Calculated properties

PBEsol+SOC predicts that kotulskite (PdTe) (-3.6% uniaxial strain parallel to [0001]) has an average DOS within approximately ±0.2 eV of the Fermi level of 0.522 states/eV per atom and a mean Fermi speed of 5.592 10⁵ m/s. optB88-vdW gives AlLaSi (P-6m2) (at the lattice parameters of SrAlSi) (remark: doubtful) an average DOS within approximately ±0.2 eV of the Fermi level of 0.315 states/eV per atom.